Ga2O3 in the amorphous state, O atom (neighbours Ga at 1.81 Å (which has 4 O), Ga at 1.87 Å (5 O), Ga at 2.01 Å (5 O); 2.74 Å from the defect) at an O vacancy holding one H (charge 0; as H on metal; the missing O was bonded to 2 Ga; nearest metals Ga at 1.2 Å, Ga at 2.2 Å, Ga at 3.2 Å, Ga at 3.5 Å and Ga at 3.5 Å); DFT (r2SCAN) (remark: not checked against measurements; a learned potential made the glass; this form is never the stable one in HSE06); ¹⁷O isotropic hyperfine coupling constant -32.3 MHz; principal ¹⁷O hyperfine coupling constant of smallest magnitude -26.0 MHz; intermediate-magnitude principal value of the ¹⁷O hyperfine tensor -26.6 MHz; largest-magnitude principal value of the ¹⁷O hyperfine tensor -44.3 MHz
InGaZnO4 (amorphous, low density, 5.53 g/cm³), In atom (neighbours O at 2.05, 2.06, 2.11, 2.18 and 2.49 Å; nearest metal Ga at 3.01 Å; 4.38 Å from the defect) at an O vacancy (charge +1; the missing O was bonded to 2 In and 1 Ga; nearest metals In at 2.0 Å, In at 2.2 Å, Ga at 2.8 Å, Zn at 3.8 Å and Zn at 4.0 Å); DFT (r2SCAN) (remark: not checked against measurements; a learned potential made the glass; this method's Ga and In couplings were 30 to 70% too small in two measured radicals; the isotropic part lacks core polarization; this form is never the stable one in HSE06); A_iso(¹¹⁵In) 96.1 MHz; ¹¹⁵In A-tensor principal value (smallest by absolute value) 94.3 MHz; principal ¹¹⁵In hyperfine coupling constant of intermediate magnitude 95.7 MHz; principal value of A(¹¹⁵In) with the largest magnitude 98.4 MHz
splitting of the silicon–chlorine bond of SiH2(SiH3)–Cl (a cluster mimicking silicon etched with a halogen) by solvent water with assistance from HF, associative pathway, 3 additional explicit waters, etchant concentration 1 mol/L; ωB97M-V/SMD//B3LYP-D4 (remark: this method missed its lab check; the change with temperature is unreliable; rough, as its top isn't a saddle); free energy of activation ΔG_act (80 °C, max. rise from reactants or any prior minimum) 42.0 kJ/mol; log10 of the per-bond transition state theory rate in s⁻¹ at 80 °C in 1 M etchant 6.6
gas-phase reaction PMe2(NH2) → PMe2 + NH2; a collision-limit estimate on ωB97M(2)//PBE0-D3(BJ) (remark: not checked against measurements); log10 k∞ (s⁻¹), upper bound, 200 °C -19.9; log10 k∞ (s⁻¹), upper bound, 300 °C -13.2; log10 k∞ (s⁻¹), upper bound, 400 °C -8.6
non-crystalline In-Zn oxide of metal composition In:Zn = 1:1, In atom (bonded to 5 O; to 6 O without the defect; 2.23 Å from the defect) at an O vacancy holding one H (charge +1; as H on metal; the missing O was bonded to 4 In; nearest metals In at 2.1 Å, In at 2.2 Å, In at 2.2 Å, In at 2.4 Å and Zn at 3.5 Å); DFT (r2SCAN) (remark: not checked against measurements; a learned potential made the glass; without the cell's charged background, about 0.2 eV higher per unit of positive charge; with the core hole its sign may differ); In 1s binding energy shift in the initial-state approximation, relative to the In mean in the pristine film 0.47 eV; initial-state In 1s core-level binding energy shift relative to the same atom in the defect-free structure 0.27 eV
pristine GaAs (110) facet, C atom (in CH3; bonded to 3 H, and to Ga of the surface) of reacted InMe3 (split into C2H6In (on As) and CH3 (on Ga)), adsorbed at an areal density of 0.74/nm²; PBEsol ΔSCF on r²SCAN+rVV10 geometries (remark: not checked against measurements; other products may be lower); C 1s BE shift relative to C coordinated to 3 H and one In in trimethylindium (TMI) vapor -1.38 eV
He–Hg pair (neutral atoms, isolated), collision: head-on, energy: CM frame, electronic state: lowest found; scalar-relativistic Hartree-Fock (remark: not checked against measurements); turning-point distance for a collision energy of 1000 eV 0.3082 Å; turning-point distance for a collision energy of 3000 eV 0.1873 Å
gaseous SbHMe2⁺, doublet, cation of: hydridodimethylantimony; ωB97X-D3(BJ); Hirshfeld atomic charge of Sb 0.70 e; Hirshfeld net atomic charge of the lone H substituent at the central Sb 0.03 e; sum of Hirshfeld atomic charges within each CH3 ligand 0.13 e; Hirshfeld spin population ρ_spin(Sb) 0.74; Hirshfeld spin on the terminal H bound directly to the central Sb 0.05; Hirshfeld spin population on each methyl ligand 0.1
rutile TiO2 codoped with 1 Ba_Ti and 2 F_O per 8 f.u., lowest-energy configuration found, relaxed at zero stress, space group Imm2, ideal rutile axes a ≤ b, single domain, clamped, 0 K; DFT (PBEsol) (remark: the same calculation in r2SCAN+rVV10 missed its lab check; the rutile cell is partly reconstructed; undoped rutile TiO2 comes out much too soft); effective k value along b over ±1 MV/cm 33.9; field-induced polarization at 1 MV/cm along the b axis, for the stiffer field polarity 2.90 μC/cm²; stored energy density U under an electric field of 1 MV/cm in the less polarizable sense along b 1.44 J/cm³; induced polarization ΔP at E = 1 MV/cm in the more polarizable sense of b 2.94 μC/cm²; charged energy density for a b-axis field of 1 MV/cm with the dielectrically softer polarity 1.46 J/cm³
bare RuAl(110), surface Al atom (bonded to 6 Ru and 4 Al, and to Cl and Mo of the adsorbate; 0.2 Å below the adsorbate-free surface's top heavy atom) beside intact adsorbed MoO2Cl2, coverage 1.00 per nm²; PBEsol ΔSCF on r²SCAN+rVV10 geometries (remark: its lab check passed, but had no case like this; partly dissociated, with a bond stretched by over 18%; its calibration, in a metal, may not carry over; at best metastable, as a reacted form is lower); Al 2p3/2 core-level binding energy relative to EF (calibrated against one experimental peak) 72.24 eV
hydroxylated α-Al2O3(0001) at 15.3 bridging OH per 100 Å², after replacing 0.7 OH per 100 Å² by Br, 1.37 nm^2 surface supercell; r²SCAN+rVV10; back bonds broken per computational cell 0.0
He–Be pair (neutral atoms, isolated), lowest potential curve found, separated-atom asymptote set to zero; scalar-relativistic Hartree-Fock (remark: not checked against measurements); energy relative to the separated atoms at R = 0.6 Å 24.91 eV; energy relative to the separated atoms at R = 0.7 Å 14.96 eV; energy relative to the separated atoms at R = 0.8 Å 9.297 eV; energy relative to the separated atoms at R = 0.9 Å 6.081 eV; energy relative to the separated atoms at R = 1 Å 4.263 eV; energy relative to the separated atoms at R = 1.1 Å 3.245 eV
oxygen vacancy near the a-SiO2/a-InGaZnO4 interface, site in the amorphous InGaZnO4 film, 3.3 Å off interface 1, bonds to 1 gallium, 1 indium and 2 zinc; hybrid DFT (HSE06) (remark: one site in one model; one charge is only metastable; the glass itself may hold the carrier; includes a wider rearrangement of the stack; this method missed its lab check; includes rebonding); E − EV of amorphous InGaZnO4 for the vertical 0 → +1 transition 0.77 eV; lattice relaxation energy following the vertical 0 → +1 transition 1.90 eV; ΔQ = (Σ mi ΔR_i²)^½ between charge states +1 and 0 47.4 amu^½ Å
an O vacancy in amorphous In-Ga-Zn oxide (In:Ga:Zn = 3:1:1), 168-atom sample no. 1; DFT (r2SCAN) (remark: a learned potential made the glass; not checked against measurements; the RPA puts such levels lower in energy); energy of the conduction band minimum relative to the (+2/0) transition level, between each charge state's most favourable site -0.65 eV
H-atom loss on electron ionization of gaseous P2H4 (products: PH2PH⁺ + H + 2 e⁻), parent molecule: diphosphane; B2GP-PLYP-D3(BJ)//ωB97X-D3(BJ) (remark: not checked against measurements); 0 K thermochemical threshold energy 11.12 eV
B at the Σ3 (111)[1-10] symmetric tilt grain boundary in bcc Mo, most stable site, one solute atom per 0.69 nm²; DFT (r2SCAN); shortest B-Mo distance from the solute 2.13 Å; Bader charge of the B solute -0.86 e; atomic volume of the B solute (Voronoi) 12.1 Å³
wurtzite AlN, hydrogen in an interstitial position next to an aluminum vacancy defect, charge +1, spin 3/2, about Cs symmetry, nucleus: Al with 4 N at 1.87 to 1.89 Å, 1.89 Å from the atom with the most spin, mean of 2 alike; PBEsol on HSE06 geometries (remark: a state with opposed spins is lower; the ground state is unsure; the isotropic part lacks core polarization); ²⁷Al Fermi contact coupling A_iso -7.98 MHz; axial part b of the aluminum-27 hyperfine interaction (A∥ = A_iso + 2b) 0.26 MHz
Mo2N (I41/amd), silicon replacing nitrogen; PBEsol on r²SCAN geometries (remark: not checked against measurements; the host's order may not be its lowest; the perfect host can distort, which makes this less sure); dissolution energy of Si with bulk Si and N2 as reference states 4.27 eV
oxygen-doped wurtzite Al0.83Sc0.17N (6.25% of the anion sites) with 2.08% compensating cation vacancies, relaxed lattice parameters and positions (zero stress), one Al39Sc8N45O3 SQS, no configurational averaging; DFT (r2SCAN) (remark: not checked against measurements); lattice parameter a 3.185 Å; unit-cell dimension along the c axis 4.989 Å
gas-phase reaction Zr(N(CH3)2)3Cp → ZrH(N(CH3)2)2Cp + CH3NCH2; transition-state theory on r²SCAN-D4//PBE0-D3(BJ) with Lindemann falloff (remark: the same calculation in ωB97M-V missed its lab check on main-group rates; the saddle lies below the separated products); log10 of the rate constant in s⁻¹ at 300 °C in 100 Pa of N2 -4.4
Pca2_1 Hf0.5Zr0.5O2 (011) slab in vacuum (8 cation layers), polar axis c, Hf and Zr in alternate planes, with 1 × (O replaced by N on the positive face and O replaced by F on the negative face) per 37 Å² cell; HSE06 on r²SCAN+rVV10 geometries (remark: not checked against measurements; the k-mesh can miss a band edge); ionization potential of the positively poled surface 6.57 eV; E_vac − E_VBM at the negative polar surface 6.70 eV; EA of the positively polarized surface 1.65 eV; electron affinity χ of the negatively poled surface 1.78 eV; calculated bandgap energy (counting any surface states) 4.92 eV
polycrystalline L12 Al3Sc interconnect line with a 2 nm nonconducting liner, AR = 2 (depth/width), T = 295 K, fully diffuse walls (p = 0), grain size equal to line width; LAK + a Boltzmann-Landauer line model (remark: not checked against measurements; some of the line model's inputs missed their lab checks; the grain boundaries' resistance may depend on the cell); R/L at 10 nm trench width 4770 Ω/μm; R/L at 15 nm trench width 1020 Ω/μm; R/L at 20 nm trench width 389 Ω/μm; R/L at 50 nm trench width 27.3 Ω/μm
aqueous conversion of [Ba(C6H5O7)(H2O)5]⁻ (distorted dodecahedral, singlet, ligand bound by 1 alcohol OH and 2 carboxyl O, protonated at coordinated alcohol O) to [Ba(C6H5O7)(H2O)7]⁻ (capped square antiprismatic, singlet, ligand bound by 2 carboxyl O, protonated at alcohol O), balanced by liquid water; ligand, in any protonation state: citrate; PBE0-D3(BJ)/SMD//B3LYP-D4 with no outer waters (remark: not checked against measurements); standard ΔG at 25 °C 29.8 kJ/mol
bixbyite In2O3, yttrium replacing indium, indium site of C2 point symmetry, uncharged, [defect] = 1 × 10²⁶ m⁻³; r²SCAN + T-matrix and Boltzmann transport (remark: this method missed its lab check); lattice thermal conductivity reduction at 300 K 1.3 %; additional thermal resistivity at 300 K 0.96 m K/kW
non-crystalline Ga-Zn oxide of metal composition Ga:Zn = 5:1, O atom (bonded to 3 Ga; 3.46 Å from the defect) at an O vacancy holding one H (charge +1; as H on metal; the missing O was bonded to 3 Ga; nearest metals Ga at 1.8 Å, Ga at 2.2 Å, Ga at 2.4 Å, Ga at 3.3 Å and Ga at 3.5 Å); HSE06 on r²SCAN geometries (remark: such values missed their lab check; a learned potential made the glass); ¹⁷O quadrupolar coupling constant C_Q 5.53 MHz
amorphous carbon-doped silicon oxide (SiCOH) with a methyl/Si molar ratio of one third (represented by Si30C10O55H30), one Kr atom, site of lowest insertion energy in one supercell, nearest atom of the unperturbed glass 2.65 Å from its center, tightest contact Kr–H 2.87 Å; r²SCAN on r²SCAN+rVV10 geometries (remark: not checked against measurements; the glass is a bond-switching model); binding energy of the dissolved species in the host (free gas as zero, negative if bound) -0.05 eV
SiO2 (P3121), α-quartz structure, uniaxial tension along [2-1-10], all other stress components relaxed; DFT (r2SCAN); relative change in volume ΔV/V0 under 15% tensile strain 8.5 %; relative change in volume ΔV/V0 under 17.5% tensile strain 9.4 %; relative change in volume ΔV/V0 under 20% tensile strain 10.2 %; relative change in volume ΔV/V0 under 22.5% tensile strain 11.1 %; relative change in volume ΔV/V0 under 25% tensile strain 12.0 %; relative change in volume ΔV/V0 under 27.5% tensile strain 12.7 %
SiH4 adsorbed on Ru(0001) precovered with 1.9 acac per nm², 1.59 nm² cell, acac: acetylacetonate; RPBE//rev-vdW-DF2 (remark: the same calculation in rev-vdW-DF2 missed its lab check on clean surfaces; an adsorbed state may be short-lived; it may split as it lands); ΔE_ads (negative for stable adsorption) 0.08 eV
gaseous VI4, name: vanadium tetraiodide; binary-encounter-Bethe (BEB) theory on Hartree-Fock orbitals with an ωB97M-V threshold (remark: not checked against measurements; its ionization threshold is unsure; Hartree-Fock's electronic state may differ from DFT's); peak electron-impact total ionization cross section (TICS) 23.0 Å²; electron energy at the ionization cross section maximum 56 eV
non-crystalline In-Zn oxide of metal composition In:Zn = 1:2, O atom (bonded to 3 In; to 3 In and 1 Zn without the defect; 3.87 Å from the defect) at an O vacancy (charge +2; the missing O was bonded to 4 In; nearest metals In at 2.1 Å, In at 2.2 Å, In at 2.4 Å, In at 2.8 Å and Zn at 3.0 Å); DFT (r2SCAN) (remark: such values missed their lab check; a learned potential made the glass; includes a lasting rearrangement of the glass); ¹⁷O quadrupolar coupling constant C_Q 3.44 MHz; electric-field-gradient (EFG) asymmetry η 0.60
the aqueous cleavage of the Sn-O bond of Sn(OH)3-OGa(OH)2(H2O) (a cluster model of an oxide of In, Ga, Zn or Sn, such as IGZO or ITO) by acid hydrolysis with H3O⁺, 3 further explicit waters, etchant at 1 mol/L, hydrolysis; ωB97M-V/SMD//B3LYP-D4 (remark: this method missed its lab check; the change with temperature is unreliable; the metal has fewer neighbors than in many solids, so may react far more easily than its film; the metal may hold too few waters; ωB97M-V's barriers on metals are below measured ones; forms with a further bridge, which can be much lower, were left out); free energy of activation ΔG_act (80 °C, max. rise from reactants or any prior minimum) 44.0 kJ/mol; log10 of the per-bond transition state theory rate in s⁻¹ at 80 °C in 1 M etchant 6.4; free energy of activation ΔG_act (160 °C, max. rise from reactants or any prior minimum) 44.8 kJ/mol; log10 of the per-bond transition state theory rate in s⁻¹ at 160 °C in 1 M etchant 7.5
phosphosilicate glass with one P to eight Si (modelled as Si32P4O74), one CO molecule, at one cell's lowest site, centred 3.19 Å from the nearest atom of the undisturbed glass, closest contact C to O 3.13 Å, at rest; r²SCAN+rVV10 (remark: the glass is a bond-switching model); net AIM charge on the molecule 0.00 e; bond length of the molecule 1.136 Å; Δr_max of the host atoms 0.04 Å; distortion energy of the glass matrix 0.00 eV